Simulation summary

amorphous InGaZnO₄ cooled from the melt at 3 K/ps, O atom (neighbours Ga at 1.81 Å (which has 4 O), Ga at 1.85 Å (4 O), Zn at 1.95 Å (4 O)), no defects, quench #4, broadening = 1 eV, energy calibrated to expt. ZnO peak / r2SCAN with half a core hole (remark: not checked against measurements; a learned potential made the glass) / peak absorption cross section at the oxygen K edge (1st peak out of 3) 0.61 Mb / O K-edge XAS intensity at the top of peak 2 of 3 (as a cross section) 1.33 Mb / σ_abs at the 3rd of 3 O K-edge peaks 0.70 Mb
N-for-O substitution in amorphous In-Zn oxide with 2 In to every 1 Zn, threefold O site in the pristine host, with Zn at 1.90 Å and In at 2.05 and 2.08 Å / DD-PBE0 (remark: a learned potential made the glass; not checked against measurements, and a related check on crystals missed; one site in one model; includes a lasting rearrangement of the glass) / energy of the oxygen vacancy filling reaction with half a molecule of N₂ (defect charge 0 unfilled and -1 filled, Fermi level at the conduction band minimum, negative if favoured) 0.89 eV / energy of the oxygen vacancy filling reaction with half a molecule of N₂ (defect charge +2 unfilled and -1 filled, Fermi level at the conduction band minimum, negative if favoured) 0.90 eV
amorphous Si3N4 with 4.3 NH2 and 4.3 NH per nm², reaction N-H* + HfCp2Cl2 → N-Hf(C5H5)2Cl* + HCl (HfCp2Cl2 = dichlorobis(cyclopentadienyl)hafnium) at a full inhibitor layer of acetic acid (bound by AcOH + NH2* → C2H3O2* + NH3; 4.3 per nm²), less one molecule per cell,, 1.16 nm² cell, gas at 10 Pa / transition-state theory on r2SCAN+rVV10 (remark: not checked against measurements; its edge-sharing tetrahedra may be unusually reactive; one patch of a glass that a learned potential made; the slab has a lower form; with estimated vibrations) / log₁₀ of the Arrhenius prefactor for the surface reaction starting from the adsorbed state, in s⁻¹, at 250 °C 11.3 / lg(k/s⁻¹) for the reaction starting from the adsorbed state, 250 °C -17.2
unsupported (0001) nanosheet of 6 cation layers taken from the wurtzite polymorph of AlN (P6_3mc), (2×2) surface cell, OH⁻ on the positive face and H⁺ on the negative face, 3 of each added per 33 Å² / r2SCAN+rVV10 (remark: not checked against measurements) / mean Bader charge of the cations in cation layer 1 from the face the polarization points toward 2.44 e / mean Bader charge of the cations in cation layer 2 from the face the polarization points toward 2.42 e / mean Bader charge of the cations in cation layer 3 from the face the polarization points toward 2.41 e / mean Bader charge of the cations in cation layer 4 from the face the polarization points toward 2.41 e / mean Bader charge of the cations in cation layer 5 from the face the polarization points toward 2.41 e / mean Bader charge of the cations in cation layer 6 from the face the polarization points toward 2.41 e
aqueous Si-O scission with HF as the etching species (Si(OSiH₃)(OH)₂-OH cluster for SiO₂), 3 additional explicit water molecules, 1 M etchant, associative mechanism / ωB97M-V/C-PCM//B3LYP-D4 (remark: this method missed its lab check) / Gibbs free energy of the reactant complex relative to the separated reactants at 25 °C 18.2 kJ/mol / free energy of activation from the separated reactants to the first transition state at 25 °C (Si–F bond formation with 2 hydrogen transfers) 68.0 kJ/mol / G(first intermediate, adduct) − G(separated reactants) at 25 °C 47.2 kJ/mol / free energy of the hydrogen-transfer transition state TS2 with respect to the isolated reactants at 25 °C 54.1 kJ/mol / Gibbs free energy of the second intermediate (adduct) relative to the separated reactants at 25 °C 17.8 kJ/mol / free energy of adduct intermediate IM3 with respect to the isolated reactants at 25 °C 19.9 kJ/mol
bare NiAl(110), surface Al atom (bonded to 6 Ni and 4 Al, and to F of the adsorbate; 0.1 Å above the adsorbate-free surface's top heavy atom; Al-Ni 2.46 to 2.62 Å, Al-Al 2.88 to 3.01 Å, Al-adsorbate F 1.70 Å; one of 2 alike) beside reacted SF6 (split into F3S (on Ni) and 3 × F (on Al)), coverage 1.08 per nm² / RPBE ΔSCF on r2SCAN+rVV10 geometries (remark: its lab check passed, but had no case like this; other products may be lower) / Al 2p3/2 BE shift from the substrate signal 0.33 eV
aqueous oxidation of the Si-As bond of Si(OH)3-AsH2 (a cluster model of arsenic-doped silicon) by HO2⁻, with 3 extra water molecules treated explicitly, 1 mol L⁻¹ etchant, oxidation via a multistep mechanism / LC-ωPBE-D3(BJ)/SMD//B3LYP-D4 (remark: this method missed its lab check) / Gibbs free energy of the reactant complex relative to the separated reactants at 25 °C -16.5 kJ/mol / relative Gibbs energy of TS1 (Si-O formation, 25 °C, separated reactants taken as zero) 23.1 kJ/mol / G(adduct intermediate) − G(separated reactants) at 25 °C 10.0 kJ/mol / relative Gibbs energy of TS2 at 25 °C (forming As–O, breaking Si–As and O–O, transferring H, separated reactants = 0) 43.9 kJ/mol / free energy of the product complex with respect to the isolated reactants at 25 °C -388.9 kJ/mol
titanium nitride (TiN) (Fm3̄m), open step along [112̄] on the N-terminated (111) surface, unreconstructed, one layer high, from the vicinal (375) surface with terraces 7.4 Å wide, second lowest-energy edge termination in PBEsol at midway chemical potentials, whose least coordinated atom is N with 2 neighbours, stoichiometric, for the N atom with 4 neighbours within 2.53 Å / PBEsol / outward relaxation perpendicular to the vicinal surface relative to the bulk-terminated position -0.18 Å / mean signed deviation of bond lengths from their bulk values -4.7 %
amorphous HfO2 on amorphous SiO2, Ti on Hf's site (charge -4; spin moment 2 μB; at the interface; nearest its centre are Ti at 0.0 Å, O at 2.1 Å and O at 2.2 Å) in a stack / PBEsol on HSE06 geometries (remark: atoms' shifts narrowly missed their lab check; one small model of the interface; includes a wider rearrangement of the stack; atoms move off their sites) / initial-state Si 2p BE shift due to the defect for the atom with the higher of 2 distinct values 3.6 Å from its center -0.78 eV / defect-induced Hf 4f BE shift in the initial-state approximation (one atom, 3.6 Å from the defect center) -0.54 eV / defect-induced initial-state O 1s binding-energy shift for one atom 3.6 Å from the defect center (lower-valued of 2 site types at that distance) -1.55 eV / initial-state O 1s BE shift due to the defect for the atom with the higher of 2 distinct values 3.6 Å from its center -0.52 eV
W(110) (clean surface), reaction Hf(NMe2)4 → Hf(NMe2)3* + NMe2* (Hf(NMe2)4 = tetrakis(dimethylamido)hafnium) at a full inhibitor layer of 1,3-dimethylimidazol-2-ylidene (bound by IMe → C5H7N2* + ½ H2; 3.4 per nm²), 10 Pa gas pressure, 1.48 nm² cell / transition-state theory on optB88-vdW//r2SCAN+rVV10 (remark: not checked against measurements; the product can fall back, so it assumes a further step that takes 1 s; with estimated vibrations) / log10 of the net rate per site in s⁻¹ at 150 °C, ignoring competing reactions -36.9 / log10 of the net rate per site in s⁻¹ at 250 °C, ignoring competing reactions -33.6 / log10 of the net rate per site in s⁻¹ at 350 °C, ignoring competing reactions -31.4
bixbyite indium(III) oxide (Ia3̄), In monovacancy, charge +2, spin 3/2, on the In site with 6 O at a mean 2.19 Å, about C2 symmetry, nucleus: In with 5 O at 2.10 to 2.19 Å, 4.57 Å from the atom with the most spin, mean of 2 alike / HSE06 (remark: a lower, rearranged state exists; the state is in doubt; the ground state is unsure; the isotropic part lacks core polarization) / isotropic hyperfine coupling constant a_iso for ¹¹⁵In -9.80 MHz / anisotropic ¹¹⁵In hyperfine interaction constant b (A∥ = a + 2b) 0.28 MHz
Al₀.₇₅Sc₀.₂₅N in the zinc blende structure with zinc occupying 2.08% of the cation sites and oxygen 2.08% of the anion sites, σ = 0, single SQS configuration, Al₃₅Sc₁₂ZnN₄₇O / r2SCAN+rVV10 / effective coordination number of Al 4.0 / average length of bonds to Al 1.906 Å / effective coordination number of Sc 4.0 / average length of bonds to Sc 2.062 Å / effective coordination number of Zn 3.8 / average length of bonds to Zn 2.012 Å
methylated amorphous SiO2 (a model of SiOCH), with 2.8 Si-CH3 and 1.4 OH per nm², reaction C-H* + RuO4 → C-(RuO4·H)* at a full inhibitor layer of bis(dimethylamino)dimethylsilane (bound by SiMe2(NMe2)2 + H* → SiC4H12N* + C2H7N; 0.7 per nm²), 1.45 nm² cell, gas at 10 Pa / transition-state theory on rev-vdW-DF2//r2SCAN+rVV10 (remark: not checked against measurements; one patch of a glass that a learned potential made; the slab may have a lower form; with estimated vibrations) / log10 of the net rate per site in s⁻¹ at 150 °C, ignoring competing reactions -10.2 / log10 of the net rate per site in s⁻¹ at 250 °C, ignoring competing reactions -8.4 / log10 of the net rate per site in s⁻¹ at 350 °C, ignoring competing reactions -8.6
Si(100)(2×1) with 0.5 ML OH and 0.5 ML H paired on each dimer, with OH confined to one side of the row, O atom (in CO2; bonded to C, and to Si of the surface) of reacted CO2 (inserted into a surface Si-Si bond), adsorption density 0.85 nm⁻² / r2SCAN ΔSCF on r2SCAN+rVV10 geometries (remark: not checked against measurements; other products may be lower) / O 1s BE shift (reference: O attached to C in CO₂ vapor) -4.83 eV / initial-state contribution to the O 1s core-level shift relative to O bonded to C in gas-phase CO₂ -1.40 eV / screening contribution to the O 1s binding energy shift with respect to O bound to C in gaseous CO₂ -3.43 eV
CH₃C(CH₂)OH on Al/Co-terminated CoAl(110) / detailed balance with unit sticking on optB88-vdW//rev-vdW-DF2 (remark: the same calculation in rev-vdW-DF2 missed its lab check on binding energies) / log10 of the desorption rate constant in s⁻¹ at 200 °C 3.2 / log10 of the desorption rate constant in s⁻¹ at 300 °C 5.9 / log10 of the desorption rate constant in s⁻¹ at 400 °C 7.7
gas-phase EI fragmentation InHBr + e⁻ → [InH]⁺ + Br + 2e⁻ / r2SCAN-D4//ωB97X-D3(BJ) (remark: not checked against measurements) / minimum energy thermochemically required for the reaction at 0 K 10.34 eV
O-deficient orthorhombic Pca2_1 HfO₂ with uncompensated vacancies on 3.12% of the O sites, (001) film at 0% biaxial strain, Hf32O62 cell, uniform polarization reversal with oxygen crossing the cation planes, through Pbcm / LDA (remark: not checked against measurements) / polarization switching barrier 139.6 meV per formula unit / energy difference between the reversed and initial states at fixed dopant positions 0.0 meV per formula unit / c-axis spontaneous polarization, half the polarization change on switching 66.0 μC/cm²
molybdenite (molybdenum disulphide) (P6₃/mmc), substitutional Er on the Mo site / HSE06 (remark: not checked against measurements; 4f levels left out) / charge-state transition level (-2/-1) referenced to the VBM 0.87 eV / charge-state transition level (-2/-1) under the CBM 0.58 eV
CH₂F₂ on an initially clean (111) surface of CoSi₂, topmost layers Si-Co-Si, coverage 0.91 × 10¹⁴ cm⁻², molecular state / r2SCAN+rVV10 / d_min(F_ads···Si_surf), nonbonded 3.45 Å / largest C-F bond length change upon adsorption 0.003 Å / largest C-H bond length change upon adsorption 0.001 Å
amorphous 3:1:2 indium-gallium-zinc oxide, O atom (bonded to 3 In and 1 Zn; 3.97 Å from the defect) at interstitial H (charge -1; as a hydroxyl; nearest metals Zn at 2.2 Å, In at 2.4 Å, In at 2.6 Å, In at 2.7 Å and Ga at 3.0 Å) / HSE06 on r2SCAN geometries (remark: such values missed their lab check; a learned potential made the glass; metals trap two of the electrons, and in HSE06 such forms are almost never as stable as charge +1; the sign means little, as η is near 1) / ¹⁷O quadrupolar coupling constant C_Q 1.89 MHz
cubic BAs (F-43m), interstitial H next to interstitial H, charge 0, atom: As with 4 B at 2.03 to 2.07 Å, 2.4 Å from the defect / r2SCAN ΔSCF (remark: such values missed their lab check) / EB(As 3d) − EB(As 3d, perfect crystal) -0.17 eV / As 3d BE shift due to initial-state effects, relative to the perfect lattice -0.15 eV / screening contribution to the As 3d binding-energy shift with respect to the pristine crystal -0.02 eV
w-AlN:B with B at 16.7% of cation sites, (0001) layer biaxially strained by 0%, one quasi-random Al₄₀B₈N₄₈ structure, one polar domain / LDA (remark: the same calculation in r2SCAN+rVV10 missed its lab check) / clamped-film piezoelectric coefficient d33,f along the film normal 3.64 pm/V
clean Si0.75Ge0.25(001)-2×1, strained to the lattice of Si (−1.0%), reaction BH3(g) → BH2* + H* (dissociative adsorption) at the two atoms of one dimer (bare Ge and bare Ge), 2.36 nm² cell / rev-vdW-DF2//r2SCAN+rVV10 (remark: not checked against measurements; one random arrangement of the alloy) / adsorption energy of the reactant before it reacts (negative values mean binding) -1.26 eV / reaction energy relative to the separated reactants -1.20 eV
S-phase Al₂CuMg, no grain boundaries, completely diffuse surface scattering, orientation average / RPBE + a Boltzmann size-effect model (remark: not checked against measurements; its bulk resistivity comes from a calculation that missed its lab check) / electrical resistivity as a 5 nm thin film at 295 K 18.8 μΩ-cm / electrical resistivity as a 10 nm thin film at 295 K 13.2 μΩ-cm / electrical resistivity as a 20 nm thin film at 295 K 10.1 μΩ-cm / electrical resistivity as a 50 nm thin film at 295 K 8.04 μΩ-cm
*COOH → *CO + *OH on the Si-terminated (110) facet of Mo₃Si / harmonic transition-state theory on rev-vdW-DF2 (remark: this method missed its lab check on barriers; the saddle is mainly another motion than the bond's breaking) / lg(k_fwd/s⁻¹) at 200 °C 7.4 / lg(k_fwd/s⁻¹) at 300 °C 8.5 / lg(k_fwd/s⁻¹) at 400 °C 9.2 / common logarithm of the rate constant of the back reaction in s⁻¹ per site, at 300 °C and unit coverages -3.3
InGaZnO4 (R3m) with Nb on 25% of the Ga sites (3.1×10²¹ cm⁻³), crystal with Ga and Zn in separate layers, periodic array of neutral dopants, at the undoped r2SCAN lattice, site symmetry m, no spin-orbit coupling / r2SCAN (remark: not checked against measurements; another form is close in energy, and other methods may prefer it; dopant states pin the Fermi level, so the carrier count is an estimate) / mag. moment/dopant 1.2 μ_B / magnetisation projected onto the Nb atom 0.85 μ_B / magnetic moment on the atoms neighboring Nb 0.05 μ_B
monoclinic HfO2 (P21/c), Ti on Hf's site, charge -2, spin 1, about C1 symmetry, nucleus: O with 3 Hf at 2.09 to 2.18 Å and 1 Ti at 2.29 Å, 2.29 Å from the atom with the most spin / DD-PBE0 on HSE06 geometries / ¹⁷O isotropic hyperfine coupling constant 1.68 MHz / electron–nuclear dipolar coupling constant T for ¹⁷O (A∥ = A_iso + 2T) 0.49 MHz / nuclear quadrupole coupling constant of ¹⁷O -0.58 MHz / N↑ − N↓ in the atom's Voronoi cell 0.029 electrons
amorphous 10:1:1 indium-gallium-zinc oxide, In atom (bonded to 4 O; to 5 O without the defect; 2.05 Å from the defect) at an O vacancy (charge 0; the missing O was bonded to 3 In; nearest metals In at 1.7 Å, In at 2.1 Å, In at 2.1 Å, In at 3.1 Å and In at 3.6 Å) / HSE06 on r2SCAN geometries (remark: such values missed their lab check, which had only other elements; a learned potential made the glass) / ¹¹⁵In quadrupole coupling C_Q (eQV_zz/h) 251 MHz
Zr3Si (P42/n) / RPBE//rev-vdW-DF2 / ΔEf -0.56 eV/atom; vs observed: formation enthalpy -52 kcal/mol, or -0.564 eV/atom (single crystal, 298.15 K)
bulk NiCl2 (R-3m), etch reaction NiCl2(s) + 2 NMe3(g) → NiCl2(NMe3)2(g) / rev-vdW-DF2//r2SCAN+rVV10 (remark: only r2SCAN+rVV10 has a lab check's verdict) / energy change of the overall reaction per etched atom -0.11 eV
layer-ordered wurtzite AlN with Sc on 25% of cation sites, all in every second (0001) cation layer, variable-cell relaxation to zero stress, Al₃₆Sc₁₂N₄₈ supercell / HSE06 / unit-cell edge length a 3.215 Å / c-axis length 5.041 Å
aqueous-phase reaction between H₃PO₄ and Si(OH)(SiH₃)₃ giving Si(SiH₃)₃(OP(O)(OH)₂) and H₂O, solutes in molecular (undissociated) form, 1 M in pure water, implicit solvation only / PBE0-D3(BJ)/SMD//B3LYP-D4 (remark: checked against only a few measurements) / Gibbs free energy of reaction at 25 °C 0.4 kJ/mol